First-principles data

Sc5Ni3 (P4/mmm) by hybrid DFT (HSE06) => formation energy per atom -0.37 eV/atom